rev-vdW-DF2 predicts that atomic F adsorbed on the clean TaC(100) surface (coverage 0.78 per nm²) has a shortest F(adsorbate)-Ta(surface) bond length of 1.92 Å.
vdW-DF2 predicts that HF adsorbate on a distorted, bare cubic TaN(100) slab (coverage 0.65 per nm², reacted: split into F (on Ta) and H (on Ta), 1 F-H bond opened) (remark: the thin slab distorts; the surface is metastable, as it has a lower form) has a shortest F(adsorbate)-Ta(surface) bond length of 1.94 Å.
r2SCAN+rVV10 predicts that WF6 adsorbed on the bare (110) facet of Ta (coverage 0.81 per nm², intact) (remark: at best metastable, as a reacted form is lower in r2SCAN+rVV10) has a shortest F(adsorbate)-Ta(surface) bond length of 2.08 Å and a largest change in W-F bond length on adsorption of 0.277 Å.